Calculated properties

* dissociation of adsorbed MoH(CO)3 into adsorbed Mo(CO)3 and H on Mo(110): harmonic transition-state theory on RPBE//rev-vdW-DF2 decadic logarithm of the forward rate coefficient in s⁻¹ at 200 °C 10.5, decadic logarithm of the forward rate coefficient in s⁻¹ at 300 °C 11.0, decadic logarithm of the forward rate coefficient in s⁻¹ at 400 °C 11.4, log10 of the reverse rate constant in s⁻¹ at 300 °C, per site at unit coverages 6.5
* reaction Ru(PhEt)* → Ru(cyclo[C(CHCH3)CHCHCHCHCH])* + H* on Ru(10-11), PhEt: ethylbenzene: harmonic transition-state theory on r2SCAN+rVV10//rev-vdW-DF2 (remark: the same calculation in rev-vdW-DF2 missed its lab check on barriers) decadic logarithm of the forward rate coefficient in s⁻¹ at 200 °C 8.3, decadic logarithm of the forward rate coefficient in s⁻¹ at 300 °C 9.0, decadic logarithm of the forward rate coefficient in s⁻¹ at 400 °C 9.6, log10 of the reverse rate constant in s⁻¹ at 300 °C, per site at unit coverages -0.6